| crystal | symmetry | system | functional | remark | result | measured |
|---|---|---|---|---|---|---|
| quartz (SiO₂) | No. 154 | S-on-O substitution (S_O), spin magnetic moments of 1 and 0 μB in charge states +1 and 0, respectively | r2SCAN | this method missed its lab check | (+/0) level relative to the valence band maximum 0.79 eV; (+/0) level's depth below the conduction band minimum 5.82 eV | - |
| S on Ge's site in free-standing monolayer GeS (puckered) | - | - | rev-vdW-DF2 | the same atoms are lower as another defect; such values missed their lab check | (+/0) level relative to the valence band maximum -0.23 eV; (+/0) level's depth below the conduction band minimum 1.88 eV; (+1/0) charge transition level relative to the vacuum level -5.38 eV | - |
| Cr on Zr's site in free-standing monolayer 1T-ZrS2 | - | - | r2SCAN+rVV10 | such values missed their lab check | (2+/+) level relative to the valence band maximum -0.33 eV; (2+/+) level's depth below the conduction band minimum 1.87 eV; (+2/+1) charge transition level relative to the vacuum level -7.13 eV; (+/-) level relative to the valence band maximum 0.09 eV; (+/-) level's depth below the conduction band minimum 1.45 eV; (+1/-1) charge transition level relative to the vacuum level -6.71 eV | - |
| Al₇GaN₈ | No. 8 | W-on-Ga substitution (W_Ga), ordered alloy | DD-RSH-CAM | spin-orbit coupling matters here, and is left out; less sure for a partly filled d or f shell | (0/2-) level relative to the valence band maximum 5.38 eV; (0/2-) level's depth below the conduction band minimum 0.60 eV | - |
| Al₂MgO₄ spinel | No. 227 | C-on-Al substitution (C_Al) | DD-RSH-CAM | the host's gap may be too wide; this method missed its lab check | (+/0) level relative to the valence band maximum 5.91 eV; (+/0) level's depth below the conduction band minimum 3.32 eV; (0/-) level relative to the valence band maximum 6.39 eV; (0/-) level's depth below the conduction band minimum 2.85 eV | - |
| trigonal Te | P3121 | C on Te's site | r2SCAN+rVV10 with HSE06 band edges | an unsure finite-size correction; a charge may not be stable; spin-orbit coupling matters here, and is left out; this method missed its lab check | (0/-) level relative to the valence band maximum 0.24 eV; (0/-) level's depth below the conduction band minimum 0.37 eV; (-/2-) level relative to the valence band maximum 0.36 eV; (-/2-) level's depth below the conduction band minimum 0.25 eV | - |
| GaN | - | Au-on-Ga substitution (Au_Ga), spin magnetic moments of 1 and 0 μB in charge states -1 and -2, respectively | DD-r2SCAN | - | (-/2-) level relative to the valence band maximum 2.45 eV; (-/2-) level's depth below the conduction band minimum 1.24 eV | - |
| ferroelectric NbLiO₃ | - | In-on-Nb substitution (In_Nb) | DD-RSH-CAM | a charge may not be stable; the carriers may be the host's own | (4+/3+) level relative to the valence band maximum 1.85 eV; (4+/3+) level's depth below the conduction band minimum 4.44 eV | - |
| zinc-blende CdS | No. 216 | P at an interstitial site (Pᵢ) | HSE06 | a lower state may be missing; the guest may have taken a host atom's site; this method missed its lab check | (0/-) level relative to the valence band maximum 1.92 eV; (0/-) level's depth below the conduction band minimum 0.18 eV | - |
| ferroelectric orthorhombic HfO₂ | - | H–H complex (Hᵢ–Hᵢ), energetically preferred configuration in each charge state | r2SCAN | not checked against measurements | (0/2-) level relative to the valence band maximum 3.28 eV; pressure dependence of the (0/-2) level above EV, d(ET − EV)/dP 4 meV/GPa; ∂(E_CBM − ε(0/-2))/∂P 7 meV/GPa | - |
| interstitial O in a-InGaZnO₄ cooled at a rate of 270 K ps⁻¹ | - | at a site where it rests at charge 0 as a peroxide ion, with O bonded to Zn at 2.02 Å, Ga at 2.06 Å, and O bonded to Ga at 1.98 Å, Zn at 2.03 Å | HSE06 | a learned potential made the glass; not checked against measurements, and a related check on crystals missed; one site in one model; includes a lasting rearrangement of the glass | (0/2-) level relative to the valence band maximum 1.42 eV | - |
| 3C-SiC | F-43m | W on Si's site, in its lowest form at each charge | HSE06 | not checked against measurements | (+/0) level relative to the valence band maximum 1.76 eV; pressure dependence of the (+1/0) level above EV, d(ET − EV)/dP 9 meV/GPa; ∂(E_CBM − ε(+1/0))/∂P -12 meV/GPa | SiC (4H, P63mc): defect level below the conduction band 1.45 eV (for W, deep donor (+/0), approximate optical photoionization threshold, photo-induced absorption threshold) |
| corundum (Al₂O₃) | - | Na-on-Al substitution (Na_Al) | HSE06 | the host's gap may be too narrow | (0/-) level relative to the valence band maximum 0.68 eV; (0/-) level's depth below the conduction band minimum 7.43 eV; (-/2-) level relative to the valence band maximum 1.57 eV; (-/2-) level's depth below the conduction band minimum 6.54 eV | - |
| Ge | - | N–O complex (N_Ge–Oᵢ), energetically preferred configuration in each charge state | HSE06 | - | (+/0) level relative to the valence band maximum 0.17 eV; pressure dependence of the (+1/0) level above EV, d(ET − EV)/dP 46 meV/GPa; ∂(E_CBM − ε(+1/0))/∂P 5 meV/GPa | - |
| interstitial O in amorphous In-Ga-Zn oxide (In:Ga:Zn = 2:1:2) | - | at a site where it rests at charge 0 as a peroxide ion, with O bonded to Zn at 2.00 Å, In at 2.14 Å, and O bonded to Zn at 1.93 Å, In at 2.27 Å | HSE06 | a learned potential made the glass; not checked against measurements, and a related check on crystals missed; one site in one model | (0/2-) level relative to the valence band maximum 1.97 eV | - |
| an adatom of Au on free-standing monolayer 1T-PtSe2 | - | - | HSE06 | such values missed their lab check | (+/0) level relative to the valence band maximum 0.68 eV; (+/0) level's depth below the conduction band minimum 1.29 eV; (+1/0) charge transition level relative to the vacuum level -5.45 eV | - |